DFT results

DFT (PBEsol) predicts that Pt2IBr3 [P1, No. 1] (ε_biax = -2% in the (001) plane) has a theoretical smallest direct gap of 1.254 eV.
HSE06 hybrid DFT predicts that Rb2AgAuTe2 [P-6m2, No. 187] has a theoretical smallest direct gap of 0.187 eV.
HSE06+D3 gives LiO2Cl [Cmcm] (at 3 GPa) a theoretical smallest direct gap of 5.266 eV.
DFT-LDA gives HfZrSnS6 [P312] a theoretical smallest direct gap of 0.715 eV.
HISS predicts that NaBHfO4 [I-4, No. 82] (with the lattice vectors of NaBTiO4) has a theoretical smallest direct gap of 7.323 eV.
DD-r²SCANH predicts that Rb2NaLiS2 [P-4m2, No. 115] has a theoretical smallest direct gap of 4.970 eV.
TM predicts that MgCd4S2Se3 [Imm2] (+3% biaxial strain in the (001) plane, other dimensions held) has a theoretical smallest direct gap of 1.075 eV.
r2SCAN meta-GGA predicts that SiTe2 [Fdd2] has a theoretical smallest direct gap of 1.523 eV.
M06-SX predicts that HgZnTe2 [R3m] has a theoretical smallest direct gap of 0.938 eV.
HSE06+D3 gives PoSe2 [C2/m, No. 12] (remark: doubtful: the cell's symmetry or starting geometry may have kept it from a lower structure) a theoretical smallest direct gap of 1.556 eV.
vdW-DF-C09 gives HfS2 [R-3m] (+1% uniaxial strain along [0001]) a theoretical smallest direct gap of 1.871 eV.
HSE06 hybrid DFT gives CoI3 [R-3, No. 148] (under 6 GPa pressure) a theoretical smallest direct gap of 1.536 eV.